Crystal; Space group; Theory; Remark; Highest phonon wavenumber at q = 0 (without LO–TO splitting) [cm⁻¹]
β-Gd₂B₄O₉; -; DFT-r2SCAN; without LO-TO splitting; 1372
MnSb₂O₆Se; C2/c, #15; r2SCAN+U; "has imaginary modes; without LO-TO splitting"; 786
barium diselenide; C2/c, #15; r2SCAN+rVV10; without LO-TO splitting; 235
Rb₂LiAsO₄; Cmc2₁, #36; DFT-r2SCAN; without LO-TO splitting; 862
Sr3Nb2O8; R-3m; DFT-r2SCAN; "has imaginary modes; without LO-TO splitting"; 880
Ba₇In₂Se₆F₈; C2/m, #12; DFT-r2SCAN; without LO-TO splitting; 311
Ba2Ce(CO3)3F; P21/m; r2SCAN+U; without LO-TO splitting; 1509
Sr₅SnSe₆; C2/m, #12; r2SCAN+rVV10; without LO-TO splitting; 165